Computed values

crystal, space group, case, theory, remark, result
RbO2Cl, Cmcm, +1% biaxial strain in the (001) plane, r²SCAN+D4, without LO-TO splitting, highest phonon wavenumber at q = 0 (without LO–TO splitting) 830 cm-1
InAg₂Au, I4/mmm, -, MACE-MPA-0 (machine-learned potential), -, arithmetic mean of the Voigt and Reuss shear moduli 19.25 GPa; VRH Young's modulus 53.72 GPa; single-crystal elastic constant C11 101.3 GPa; single-crystal elastic constant C12 85.53 GPa; single-crystal elastic constant C13 71.97 GPa; single-crystal elastic constant C33 109.9 GPa
NbRhNi2, P4/mmm, -, SevenNet-l3i5 (machine-learned potential), -, lowest optical phonon frequency at Γ (imaginary shown as negative) 103.2 cm-1
NbTaSrCa₃O₉, P3m1, -, MACE-MPA-0 (machine-learned potential), -, E_form -2.96 eV/atom